Computed values

compound  symmetry  system  functional  result
Fe5Co4Ni  P4/mmm  -1% biaxial strain in the (001) plane  EAM (force field)  E_strained − E_unstrained 0.788 meV per atom; mean in-plane normal stress in the tension-positive convention -1.066 GPa
NaLiTaNbO6  R3, rhombohedral  +2.4% biaxial strain parallel to (0001)  DFT-PBE  E_strained − E_unstrained 7.316 meV per atom; mean in-plane normal stress in the tension-positive convention 4.276 GPa
BiSbTe3  R3m, rhombohedral  uniaxial [1-100] strain of -0.75%  PBE+D3(BJ)  E_strained − E_unstrained 0.286 meV per atom; uniaxial tensile stress (negative in compression) -0.372 GPa
Ge2STe  Cm, monoclinic  uniaxial [100] strain of +2.4%  DFT-PBEsol  E_strained − E_unstrained 1.707 meV per atom; uniaxial tensile stress (negative in compression) 1.036 GPa
α-Li2O  -  +2.4% biaxial strain parallel to (110)  DFT-PBEsol  E_strained − E_unstrained 4.594 meV per atom; mean in-plane normal stress in the tension-positive convention 4.266 GPa
barium lead tin oxide Ba2PbSnO6  P4/mmm, tetragonal  uniaxial [100] strain of -0.75%  MACE-MPA-0 (machine-learned potential)  E_strained − E_unstrained 0.452 meV per atom; uniaxial tensile stress (negative in compression) -1.242 GPa
intermetallic Hf7V  P-6m2, hexagonal  -1% biaxial strain parallel to (0001)  PET-OMAD-S (machine-learned potential)  E_strained − E_unstrained 2.048 meV per atom; mean in-plane normal stress in the tension-positive convention -1.597 GPa
corundum-type In2O3  -  -2.4% biaxial strain in (0001), no Poisson relaxation  PET-MAD-S 1.6 (machine-learned potential)  E_strained − E_unstrained 21.76 meV per atom; mean in-plane normal stress in the tension-positive convention -12.06 GPa
SnSiC2  P3m1, trigonal  -2.25% biaxial strain in (0001), no Poisson relaxation  MACE-MPA-0 (machine-learned potential)  E_strained − E_unstrained 16.51 meV per atom; mean in-plane normal stress in the tension-positive convention -8.922 GPa
monoclinic HfO2  P21/c  +3% biaxial strain in the (001) plane  DFT-PBE  E_strained − E_unstrained 24.51 meV per atom; mean in-plane normal stress in the tension-positive convention 11.07 GPa
Mo2TeS3  Cm  +1% uniaxial strain along [001]  CHGNet 0.3.0+D3(BJ) (machine-learned potential)  E_strained − E_unstrained 0.654 meV per atom; uniaxial tensile stress (negative in compression) 1.102 GPa
intermetallic NiFe  Pmmn, orthorhombic  +2% biaxial strain in (001), no Poisson relaxation  PET-OMat-S (machine-learned potential)  E_strained − E_unstrained 10.52 meV per atom; mean in-plane normal stress in the tension-positive convention 7.213 GPa
breithauptite (NiSb)  P6_3/mmc, hexagonal  -1% biaxial strain parallel to (0001)  MACE-MPA-0 (machine-learned potential)  E_strained − E_unstrained 2.601 meV per atom; mean in-plane normal stress in the tension-positive convention -2.367 GPa
MnFe2Co2  Fmmm  -3% biaxial strain in the (001) plane  MEAM (force field)  E_strained − E_unstrained 24.69 meV per atom; mean in-plane normal stress in the tension-positive convention -12.09 GPa
barium titanium tin oxide Ba3Ti2SnO9  Cmmm, orthorhombic  +1% biaxial strain parallel to (001)  rigid-ion Morse (force field)  E_strained − E_unstrained 1.973 meV per atom; mean in-plane normal stress in the tension-positive convention 2.348 GPa
magnesium zinc oxide MgZn2O3  P3m1, trigonal  -0.75% biaxial strain parallel to (0001)  DFT-PBEsol  E_strained − E_unstrained 0.960 meV per atom; mean in-plane normal stress in the tension-positive convention -1.605 GPa
indium gallium arsenide InGa4As5  Imm2, orthorhombic  +2% biaxial strain in (001), no Poisson relaxation  PET-OMat-S+D3(BJ) (machine-learned potential)  E_strained − E_unstrained 7.959 meV per atom; mean in-plane normal stress in the tension-positive convention 2.557 GPa
LiGaCl4  C2/m  +3% uniaxial strain along [010]  PBE+D3(BJ)  E_strained − E_unstrained 3.282 meV per atom; uniaxial tensile stress (negative in compression) 1.689 GPa
Ga2Al2AsP3  Fmm2  -1% uniaxial strain along [010]  GFN1-xTB (tight binding)  E_strained − E_unstrained 0.661 meV per atom; uniaxial tensile stress (negative in compression) -1.001 GPa
intermetallic PtCu2  C2/m, monoclinic  +3% biaxial strain in (001), no Poisson relaxation  PET-MAD-S 1.6 (machine-learned potential)  E_strained − E_unstrained 25.58 meV per atom; mean in-plane normal stress in the tension-positive convention 9.753 GPa
B27 TiSi  -  uniaxial [010] strain of -1%  PET-OMat-S (machine-learned potential)  E_strained − E_unstrained 0.917 meV per atom; uniaxial tensile stress (negative in compression) -1.903 GPa
K2Li8TaNbO10  P1, triclinic  -0.8% biaxial strain parallel to (010)  SevenNet-0 (machine-learned potential)  E_strained − E_unstrained 0.725 meV per atom; mean in-plane normal stress in the tension-positive convention -1.286 GPa
scandium tantalum oxide ScTaO4  Cmmm, orthorhombic  +1.6% biaxial strain in (001), no Poisson relaxation  MACE-MPA-0+D3(BJ) (machine-learned potential)  E_strained − E_unstrained 7.992 meV per atom; mean in-plane normal stress in the tension-positive convention 6.420 GPa
Mg4SSeTe2  P-42m, tetragonal  +1% biaxial strain parallel to (001)  SCAN  E_strained − E_unstrained 0.711 meV per atom; mean in-plane normal stress in the tension-positive convention 0.434 GPa